Computed values

* Mg<sub>7</sub>Au (Fm-3m, cubic), neutral interstitial O, 64 atoms per supercell: PBEsol (remark: doubtful) density of electronic states g(E) within roughly 0.4 eV on either side of the Fermi level 0.456 states/eV per atom
* Ag2RuBr6 (R-3): rVV10 Hill shear modulus 10.26 GPa, Young's modulus E in the Hill approximation 27.26 GPa, elastic modulus C<sub>11</sub> 50.82 GPa, elastic modulus C<sub>12</sub> 28.49 GPa, elastic modulus C<sub>13</sub> 15.67 GPa, elastic modulus C<sub>33</sub> 31.06 GPa
* Pb2Sn3HgTe6 (P-1), neutral Sn vacancy (site 1 of 2), 36-atom cell: HSE06 density of electronic states g(E) within roughly 0.4 eV on either side of the Fermi level 0.315 states/eV per atom
* MoW<sub>3</sub>S<sub>4</sub>Se<sub>4</sub> (Pm, monoclinic): r2SCAN+D3(BJ) optical transition energy (median) 4.355 eV, mixing enthalpy with respect to Pnnm WSSe and Pnnm MoSSe -1.127 meV/atom